Computed values

CuAu3S2 [P-1]; r2SCAN meta-GGA; optical permittivity ε_opt: 8.04; frequency of the lowest Γ-point optical mode: 20 cm^-1; highest optical phonon frequency for q → 0 including the nonanalytic term: 409 cm^-1
KScP2O7 [P312]; r2SCAN meta-GGA; optical permittivity ε_opt: 2.73; frequency of the lowest Γ-point optical mode: 75 cm^-1; highest optical phonon frequency for q → 0 including the nonanalytic term: 1220 cm^-1
LiNiO2 [P21/c]; PBEsol+U; optical permittivity ε_opt: 9.03; frequency of the lowest Γ-point optical mode: 167 cm^-1; highest optical phonon frequency for q → 0 including the nonanalytic term: 635 cm^-1
tetragonal TlInSe2 [I4/mcm]; r2SCAN meta-GGA; optical permittivity ε_opt: 8.44
RbCdCl3 [P4/mmm]; r2SCAN meta-GGA; optical permittivity ε_opt: 3.11
HfMoO4(TeO3) [P3]; r2SCAN meta-GGA; optical permittivity ε_opt: 3.30
CdAsO2Cl [P1]; HSE06+D3; optical permittivity ε_opt: 3.49; frequency of the lowest Γ-point optical mode: 63 cm^-1; highest optical phonon frequency for q → 0 including the nonanalytic term: 792 cm^-1
Pb(BF4)2 [P-3m1]; r2SCAN meta-GGA; optical permittivity ε_opt: 2.12